Computed values

Task: estimate the PBE result for the (001) surface of CsGaS2-mC16 in C2/c (5.5 Å film).
Answer: theoretical min. direct gap 2.783 eV